DFT results

r²SCAN gives YRhIrGe2 (I-4m2) an Y 4d projected DOS at the Fermi level (states/eV per Y atom) of 0.61, a Rh 4d projected DOS at the Fermi level (states/eV per Rh atom) of 0.36, an Ir 5d projected DOS at the Fermi level (states/eV per Ir atom) of 0.37, a Ge 4s projected DOS at the Fermi level (states/eV per Ge atom) of 0.024 and a Ge 4p projected DOS at the Fermi level (states/eV per Ge atom) of 0.20.